Within HSE06, migration of the O interstitial in fluorite calcium difluoride (path: the lowest for long-range travel, charge 0) (remark: not checked against measurements) is found to have a migration barrier of 0.43 eV.
Within RPBE on r²SCAN geometries, Hf diffusion by exchange with a vacancy in Nb4N3 in I4/mmm, #139 (on Nb's site, paired with a vacancy of Nb) (remark: not checked against measurements; activation energies built on it missed their lab check) is found to have a migration barrier (within the (001) plane) of 3.76 eV, a upper bound on the migration barrier (in all three dimensions) of 4.19 eV and a top of the highest hop in which the guest moves (above the lowest guest-vacancy pair) of 3.05 eV.
Co-vacancy-assisted migration of Co-site vanadium in hcp cobalt metal in P6_3/mmc, #194 (path: the lowest for long-range travel) was studied in PBEsol, where its migration barrier equals 1.07 eV.
Within RPBE on r²SCAN geometries, Nb migration by the interstitial mechanism in TaSi2 in P6222 (remark: not checked against measurements) is found to have a migration barrier (along [001]) of 0.91 eV, a migration barrier (in all three dimensions) of 1.04 eV and a solution energy at the highest saddle (against bulk Nb) of 6.05 eV.
Within RPBE, diffusion of the interstitial H along the coincidence interface of IrAl(110) with Ta-terminated WC-type TaN(0001) (matched at 9:16 surface cells, rotated by 5.9°, TaN strained by -0.4% and -4.2%) (remark: the same calculation in r2SCAN missed its lab check; an idealized interface) is found to have a migration barrier (along [001]) of 0.65 eV, a migration barrier (along [1-10]) of 0.65 eV, a migration barrier in the easiest direction minus the bulk's of 0.09 eV and a migration barrier in the easiest direction minus the bulk's, plus the segregation energy of -1.33 eV.
Within PBEsol, V migration by the interstitial mechanism in HfSiO4 in I41/amd (path: the lowest for long-range travel along one line, charge +2) (remark: not checked against measurements) is found to have a migration barrier of 0.96 eV and a migration volume (positive if pressure raises the barrier) of 2.1 Å³.
Pd diffusion by exchange with a vacancy in zirconium monocarbide in Fm-3m, #225 (on C's site, paired with a vacancy of C) was studied in optB86b-vdW on r²SCAN geometries (remark: not checked against measurements; activation energies built on it missed their lab check), where its migration barrier (in all three dimensions) equals 3.18 eV and its top of the highest hop in which the guest moves (above the lowest guest-vacancy pair) equals 1.70 eV.
Within RPBE, the Mo adatom on the terminating Si layer of the C11b MoSi2(112) slab (top atoms shifted to the lowest form found in the cut's own cell) (remark: the same calculation in r2SCAN missed its lab check on pure metals' adatoms; a lower path may exist; may depend on the cell's size; uses lower magnetic states in which it wasn't relaxed; this form of the face wouldn't be stable in equilibrium) is found to have a migration barrier (along [11-1]) of 1.41 eV, a migration barrier (across [11-1]) of 1.51 eV and a migration barrier counted from the lowest metastable state on its path (across [11-1]) of 0.70 eV.
Within r2SCAN, diffusion of the interstitial N along the coincidence interface of tetragonal MoSi2(110) with N-terminated TiN(111) (matched at 4:9 surface cells, rotated by 0.1°, TiN strained by 0.9% and 0.6%) (remark: this method missed its lab check; an idealized interface) is found to have a migration barrier (along [-111]) of 1.54 eV, a migration barrier (in the plane, perpendicular to [-111]) of 1.54 eV, a migration barrier in the easiest direction minus the bulk's of 0.58 eV and a migration barrier in the easiest direction minus the bulk's, plus the segregation energy of -2.83 eV.
Within r2SCAN, diffusion of the pair of substitutional Mo and a vacancy on Ni sites in bulk CsCl-type NiAl (remark: not checked against measurements) is found to have a migration barrier of 2.76 eV.
Sn migration by the vacancy mechanism in Ta2AlC in P63/mmc (on Al's site, paired with a vacancy of Al) was studied in RPBE on r²SCAN geometries (remark: not checked against measurements; activation energies built on it missed their lab check), where its migration barrier (within the (001) plane) equals 0.64 eV and its top of the highest hop in which the guest moves (above the lowest guest-vacancy pair) equals 0.54 eV.
diffusion of the pair of substitutional As and a vacancy on Si sites in bulk fluorite NiSi2 was studied in RPBE (remark: not checked against measurements), where its migration barrier equals 1.29 eV.
Within r2SCAN, Re migration by the interstitial mechanism in Pd2Si in P-62m (remark: not checked against measurements; a lower path may be missing) is found to have a migration barrier (along [001]) of 2.76 eV, a solution energy at the highest saddle (against bulk Re) of 5.16 eV and a migration barrier as a true interstitial, never resting on a host atom's site of 2.65 eV.
Pt diffusion by exchange with a vacancy in zirconium disilicide in Cmcm, #63 (on Zr's site, paired with a vacancy of Zr, axes c < a < b) was studied in optB86b-vdW on r²SCAN geometries (remark: not checked against measurements; activation energies built on it missed their lab check), where its migration barrier (along [100]) equals 3.29 eV, its upper bound on the migration barrier (within the (010) plane) equals 3.68 eV, its upper bound on the migration barrier (in all three dimensions) equals 4.76 eV and its top of the highest hop in which the guest moves (above the lowest guest-vacancy pair) equals 3.29 eV.
Within optB86b-vdW on r²SCAN geometries, Pd migration by the vacancy mechanism in Zr in P63/mmc (on Zr's site, paired with a vacancy of Zr) (remark: not checked against measurements) is found to have a migration barrier (within the (001) plane) of 0.83 eV, a upper bound on the migration barrier (in all three dimensions) of 0.83 eV, a top of the highest hop in which the guest moves (above the lowest guest-vacancy pair) of 0.83 eV and a solute-vacancy binding energy (positive if they attract) of 0.12 eV.
Within PBEsol on r²SCAN geometries, Ca diffusion by exchange with a vacancy in zirconium boride in P6/mmm, #191 (on Zr's site, paired with a vacancy of Zr) (remark: not checked against measurements; activation energies built on it missed their lab check) is found to have a migration barrier (within the (001) plane) of 5.75 eV, a upper bound on the migration barrier (in all three dimensions) of 8.43 eV and a top of the highest hop in which the guest moves (above the lowest guest-vacancy pair) of 3.55 eV.